First-principles data

[r2SCAN meta-GGA] Hf2IrPd (C2/m), 193Ir Mössbauer spectrum: isomer shift at Ir nuclei with respect to a metallic Ir absorber = 1.89 mm/s
[r2SCAN meta-GGA] Y3IrAl3SnGe (P-6), Ir-193 Moessbauer spectrometry: isomer shift at Ir nuclei with respect to a metallic Ir absorber = 0.74 mm/s
[r2SCAN meta-GGA] Sr2IrTaO6 (Fm-3m), Ir-193 Moessbauer spectrometry: isomer shift at Ir nuclei with respect to a metallic Ir absorber = -2.03 mm/s, Mössbauer quadrupole splitting of iridium = 0.00 mm/s
[r2SCAN+rVV10] IrSbXeF12 (Cc), Ir-193 Moessbauer spectrometry: isomer shift at Ir nuclei with respect to a metallic Ir absorber = -0.46 mm/s
[r2SCAN meta-GGA] Ba8IrPdPt2 (Cmmm), Ir-193 Moessbauer spectrometry: isomer shift at Ir nuclei with respect to a metallic Ir absorber = 3.01 mm/s
[r2SCAN meta-GGA] AcIr3Ge2 (P6/mmm), 193Ir Mössbauer spectrum: isomer shift at Ir nuclei with respect to a metallic Ir absorber = -0.66 mm/s
[r2SCAN meta-GGA] Y2IrAl (P2_1/m), Ir-193 Moessbauer spectrometry: isomer shift at Ir nuclei with respect to a metallic Ir absorber = 2.15 mm/s
[r2SCAN meta-GGA] Ti3NiIr2GaAl2 (Amm2), Ir-193 Moessbauer spectrometry: isomer shift at Ir nuclei with respect to a metallic Ir absorber = 1.42 mm/s
[r2SCAN meta-GGA] V3IrPt2 (Imma), Ir-193 Moessbauer spectrometry: isomer shift at Ir nuclei with respect to a metallic Ir absorber = 1.23 mm/s
[r2SCAN meta-GGA] TaNiIrPt (I-4m2), Ir-193 Moessbauer spectrometry: isomer shift at Ir nuclei with respect to a metallic Ir absorber = 0.58 mm/s
[r2SCAN meta-GGA] LaIrSn5 (P4/mmm), 193Ir Mössbauer spectrum: isomer shift at Ir nuclei with respect to a metallic Ir absorber = -0.93 mm/s
[r2SCAN meta-GGA] MgTaIrZn (F-43m), Ir-193 Moessbauer spectrometry: isomer shift at Ir nuclei with respect to a metallic Ir absorber = 1.53 mm/s, Mössbauer quadrupole splitting of iridium = 0.00 mm/s
[r2SCAN meta-GGA] Hf2ZrIrAg2Al3 (Amm2), Ir-193 Moessbauer spectrometry: isomer shift at Ir nuclei with respect to a metallic Ir absorber = 1.39 mm/s
[r2SCAN meta-GGA] ScHfRhIr (F-43m), Ir-193 Moessbauer spectrometry: isomer shift at Ir nuclei with respect to a metallic Ir absorber = 1.83 mm/s, Mössbauer quadrupole splitting of iridium = 0.00 mm/s
[r2SCAN meta-GGA] Hf6IrBi2 (P-62m), Ir-193 Moessbauer spectrometry: isomer shift at Ir nuclei with respect to a metallic Ir absorber = 2.47 mm/s
[r2SCAN meta-GGA] HfTiRhIr (F-43m), Ir-193 Moessbauer spectrometry: isomer shift at Ir nuclei with respect to a metallic Ir absorber = 1.91 mm/s, Mössbauer quadrupole splitting of iridium = 0.00 mm/s
[r2SCAN meta-GGA] Ni5Ir (P-62m), Ir-193 Moessbauer spectrometry: isomer shift at Ir nuclei with respect to a metallic Ir absorber = 0.99 mm/s
[r2SCAN meta-GGA] U2Ir2Sn (P4/mbm), Ir-193 Moessbauer spectrometry: isomer shift at Ir nuclei with respect to a metallic Ir absorber = 2.29 mm/s
[r2SCAN meta-GGA] LaY2Mg3Ir2Pt (Amm2), Ir-193 Moessbauer spectrometry: isomer shift at Ir nuclei with respect to a metallic Ir absorber = 2.23 mm/s
[r2SCAN meta-GGA] FeCo3Ir4 (I4/mmm), Ir-193 Moessbauer spectrometry: isomer shift at Ir nuclei with respect to a metallic Ir absorber = 0.62 mm/s
[r2SCAN meta-GGA] Nb14RuIr (Cmmm), Ir-193 Moessbauer spectrometry: isomer shift at Ir nuclei with respect to a metallic Ir absorber = 1.49 mm/s
[r2SCAN meta-GGA] Y2NiIrB2N2 (P-4m2), Ir-193 Moessbauer spectrometry: isomer shift at Ir nuclei with respect to a metallic Ir absorber = 1.12 mm/s
[r2SCAN meta-GGA] Ca2GaIrO6 (P2_1/c), Ir-193 Moessbauer spectrometry: isomer shift at Ir nuclei with respect to a metallic Ir absorber = -0.24 mm/s
[r2SCAN+rVV10] BaSrIrCu (R3m), Ir-193 Moessbauer spectrometry: isomer shift at Ir nuclei with respect to a metallic Ir absorber = 1.79 mm/s
[r2SCAN meta-GGA] ScIrGa4 (Cmcm), Ir-193 Moessbauer spectrometry: isomer shift at Ir nuclei with respect to a metallic Ir absorber = 0.49 mm/s
[r2SCAN meta-GGA] CoIrPt2 (R3m), Ir-193 Moessbauer spectrometry: isomer shift at Ir nuclei with respect to a metallic Ir absorber = 0.14 mm/s
[r2SCAN+rVV10] Sr2CoIr (R3m), Ir-193 Moessbauer spectrometry: isomer shift at Ir nuclei with respect to a metallic Ir absorber = 2.39 mm/s
[r2SCAN meta-GGA] SrIrGe (P-6m2), Ir-193 Moessbauer spectrometry: isomer shift at Ir nuclei with respect to a metallic Ir absorber = 0.97 mm/s
[r2SCAN meta-GGA] IrZnIn (Pmmm), Ir-193 Moessbauer spectrometry: isomer shift at Ir nuclei with respect to a metallic Ir absorber = -0.77 mm/s
[r2SCAN meta-GGA] Ir3Ga2S2 (R-3m), Ir-193 Moessbauer spectrometry: isomer shift at Ir nuclei with respect to a metallic Ir absorber = -0.92 mm/s
[r2SCAN meta-GGA] La3Mg3IrIn2 (P-62m), Ir-193 Moessbauer spectrometry: isomer shift at Ir nuclei with respect to a metallic Ir absorber = 1.97 mm/s
[r2SCAN meta-GGA] Ni2Rh9Ir (P4/mmm), 193Ir Mössbauer spectrum: isomer shift at Ir nuclei with respect to a metallic Ir absorber = 0.75 mm/s